DFT results

Cu substituting for Al at the Σ3 (112)[1-10] symmetric tilt grain boundary in CsCl-type NiAl, one solute atom per 0.80 nm²
functional: RPBE
remark: not checked against measurements
ΔE_seg for the lowest-energy segregation site, bulk NiAl substitutional reference (negative = attractive): -0.31 eV